- beta-Ga₂O₃, defect pair of a Li-on-Ga substitution and an O vacancy defect (Li(Ga)–Vac(O)), in its lowest form at each charge: r2SCAN (remark: the supercell may bias an open shell's anisotropy; not checked against measurements) minimum eigenvalue of the elastic dipole tensor P(q = +1), electron chemical potential at the VBM (positive for a defect that expands the host) 0.8 eV, middle principal elastic dipole moment at charge +1, Fermi level at VBM (sign convention: positive expands the crystal) 2.4 eV, P_1 in the +1 charge state for E_F = E_v (elastic dipole principal values ordered P_1 ≥ P_2 ≥ P_3, positive for dilatation of the crystal) 6.1 eV
- reaction Mo((CH3)3CN)2(N(CH3)2)2(g) + 6 H2(g) → Mo(s) + 2 CH3NCH2(g) + N2(g) + 8 CH4(g): optB88-vdW//rev-vdW-DF2 (remark: this method missed its lab check, putting depositions too far uphill) electronic contribution to the reaction energy -2.48 eV, ΔG_rxn (200 °C, each gas at 1 bar) -5.36 eV, ΔG_rxn (300 °C, each gas at 1 bar) -6.03 eV, ΔG_rxn (400 °C, each gas at 1 bar) -6.67 eV